{"formula": "La2GeCl2", "sg": "P-3m1", "xc": "perturbation theory (r2SCAN)", "high-frequency dielectric constant used as input to AMSET": 9.8}
{"formula": "Cu2CdGeTeS3", "sg": "Cm", "xc": "perturbation theory (r2SCAN)", "high-frequency dielectric constant used as input to AMSET": 9.5}
{"formula": "InSbTe3", "sg": "R3m", "xc": "perturbation theory (r2SCAN)", "high-frequency dielectric constant used as input to AMSET": 23.9}
{"formula": "Na2CuAs", "sg": "Cmcm", "xc": "perturbation theory (r2SCAN)", "high-frequency dielectric constant used as input to AMSET": 9.4}
{"formula": "Cs2SnF6", "sg": "P-3m1", "xc": "perturbation theory (r2SCAN)", "high-frequency dielectric constant used as input to AMSET": 2.2}
{"formula": "WTeSe", "sg": "P-3m1", "xc": "perturbation theory (r2SCAN)", "high-frequency dielectric constant used as input to AMSET": 12.8}
{"formula": "BiCd2O2(AsO4)", "sg": "Cmc21", "xc": "perturbation theory (r2SCAN)", "high-frequency dielectric constant used as input to AMSET": 4.1}
{"formula": "Ba3CeS7", "sg": "Imm2", "xc": "perturbation theory (r2SCAN)", "high-frequency dielectric constant used as input to AMSET": 6.0}
{"formula": "AgCuInGaTe4", "sg": "I-4", "xc": "perturbation theory (r2SCAN)", "high-frequency dielectric constant used as input to AMSET": 10.9}
{"formula": "MgHg2S3", "sg": "Imm2", "case": "temperature: 600, bands: hse06, carriers: electrons, doping: 19", "xc": "perturbation theory (r2SCAN)", "high-frequency dielectric constant used as input to AMSET": 6.5}
{"formula": "AgMg2AlS4", "sg": "I-42m", "xc": "perturbation theory (r2SCAN)", "high-frequency dielectric constant used as input to AMSET": 4.4}
{"formula": "Ca2PbSnTe4", "sg": "R-3m", "case": "temperature: 900, bands: hse06, carriers: holes, doping: 19", "xc": "perturbation theory (r2SCAN)", "high-frequency dielectric constant used as input to AMSET": 10.1}
{"formula": "Cu2CdSiSe4", "sg": "I-42m", "case": "temperature: 600, bands: hse06, carriers: electrons, doping: 19", "xc": "perturbation theory (r2SCAN)", "high-frequency dielectric constant used as input to AMSET": 8.5}
{"formula": "Sr3B2N4", "sg": "Pm-3m", "xc": "perturbation theory (r2SCAN)", "high-frequency dielectric constant used as input to AMSET": 3.9}
{"formula": "Mg2SnSiAs4", "sg": "I-4", "xc": "perturbation theory (r2SCAN)", "high-frequency dielectric constant used as input to AMSET": 9.2}
{"formula": "Cd4GeSe6", "sg": "Cc", "xc": "perturbation theory (r2SCAN)", "high-frequency dielectric constant used as input to AMSET": 6.9}
{"formula": "Lu2CdSe4", "sg": "Fd-3m", "xc": "perturbation theory (r2SCAN)", "high-frequency dielectric constant used as input to AMSET": 6.5}
{"formula": "YCuTe2", "sg": "P3m1", "case": "temperature: 600, bands: hse06, carriers: electrons, doping: 19", "xc": "perturbation theory (r2SCAN)", "high-frequency dielectric constant used as input to AMSET": 10.8}
{"formula": "ZnIn2S4", "sg": "R3m", "xc": "perturbation theory (r2SCAN)", "high-frequency dielectric constant used as input to AMSET": 6.9}
{"formula": "K2Sb4S7", "sg": "C2/c", "xc": "perturbation theory (r2SCAN)", "high-frequency dielectric constant used as input to AMSET": 6.6}
{"formula": "Na3As-type K3Sb", "xc": "perturbation theory (r2SCAN)", "high-frequency dielectric constant used as input to AMSET": 5.9}
{"formula": "ZnCN2", "sg": "I-42d", "xc": "perturbation theory (r2SCAN)", "high-frequency dielectric constant used as input to AMSET": 3.5}
{"formula": "wurtz-stannite Li2CdSnS4", "xc": "perturbation theory (r2SCAN)", "high-frequency dielectric constant used as input to AMSET": 4.6}
{"formula": "ordered Mg0.5Hg0.5Te", "sg": "I-42d", "case": "temperature: 600, bands: hse06, carriers: holes, doping: 19", "xc": "perturbation theory (r2SCAN)", "high-frequency dielectric constant used as input to AMSET": 7.7}
{"formula": "tetradymite-type Bi2Te2Se", "sg": "R-3m", "xc": "perturbation theory (r2SCAN)", "high-frequency dielectric constant used as input to AMSET": 19.0}
{"formula": "Ag2InGaO4", "sg": "P-3m1", "xc": "perturbation theory (r2SCAN)", "high-frequency dielectric constant used as input to AMSET": 5.3}
{"formula": "CaCd2O3", "sg": "Cmcm", "xc": "perturbation theory (r2SCAN)", "high-frequency dielectric constant used as input to AMSET": 4.2}
{"formula": "HgCd2S3", "sg": "Cc", "case": "temperature: 300, bands: hse06, carriers: electrons, doping: 18", "xc": "perturbation theory (r2SCAN)", "high-frequency dielectric constant used as input to AMSET": 6.6}
{"formula": "Rb2MgSiTe4", "sg": "I-42m", "xc": "perturbation theory (r2SCAN)", "high-frequency dielectric constant used as input to AMSET": 5.2}
{"formula": "Rb2Sn2O3", "sg": "R-3m", "xc": "perturbation theory (r2SCAN)", "high-frequency dielectric constant used as input to AMSET": 4.6}
{"formula": "Ag2CdSnS4", "sg": "Pmn21", "xc": "perturbation theory (r2SCAN)", "high-frequency dielectric constant used as input to AMSET": 6.6}
{"formula": "chalcopyrite AgGaTe2", "xc": "perturbation theory (r2SCAN)", "high-frequency dielectric constant used as input to AMSET": 9.9}